At the transition-state theory on rev-vdW-DF2//r2SCAN+rVV10 (no better than guessing on published processes) level, the initial uptake of tricarbonyl(trimethylenemethane)ruthenium after the inhibitor 3-hexyne (100 Pa; a full layer wherever it stays) on bare (0001)-oriented Ru relative to (0001)-oriented β-Si$_3$N$_4$ with surface group densities of 6.0 nm⁻² for OH and 6.0 nm⁻² for NH (precursor at 10 Pa) (remark: this method missed its lab check on sticking probabilities; first steps on ideal surfaces, not a film's selectivity; the slab has a lower form; this approach missed its lab check on selectivity; uptake on Ru(0001) is rough; uptake on hydroxylated Si3N4 may be too low) shows a log10 of the uptake rate on Ru(0001) over that on hydroxylated Si3N4 (150 °C) of -10.0.